triclinic CeHf$_{3}$O$_{8}$ (space group #1), hole transport by r2SCAN + spin-orbit coupling => thermopower at 600 K for a doping level of 1e+18 cm⁻³ 768 μV/K, thermopower at 600 K for a doping level of 1e+19 cm⁻³ 570 μV/K, thermopower at 600 K for a doping level of 1e+20 cm⁻³ 373 μV/K, thermopower at 600 K for a doping level of 1e+21 cm⁻³ 191 μV/K
Al5P3S3 (space group Pmm2), electrons by HSE06 + spin-orbit coupling => thermopower at 600 K for a doping level of 1e+18 cm⁻³ -555 μV/K, thermopower at 600 K for a doping level of 1e+19 cm⁻³ -359 μV/K, thermopower at 600 K for a doping level of 1e+20 cm⁻³ -181 μV/K, thermopower at 600 K for a doping level of 1e+21 cm⁻³ -57 μV/K
orthorhombic BiAlO$_{3}$ (space group #54), hole transport by HSE06 + spin-orbit coupling => thermopower at 600 K for a doping level of 1e+18 cm⁻³ 701 μV/K, thermopower at 600 K for a doping level of 1e+19 cm⁻³ 503 μV/K, thermopower at 600 K for a doping level of 1e+20 cm⁻³ 308 μV/K, thermopower at 600 K for a doping level of 1e+21 cm⁻³ 134 μV/K
trigonal Zn$_{2}$GeF$_{6}$ (space group #162), conduction-band electrons by HSE06 + spin-orbit coupling => thermopower at 600 K for a doping level of 1e+18 cm⁻³ -528 μV/K, thermopower at 600 K for a doping level of 1e+19 cm⁻³ -331 μV/K, thermopower at 600 K for a doping level of 1e+20 cm⁻³ -151 μV/K, thermopower at 600 K for a doping level of 1e+21 cm⁻³ -49 μV/K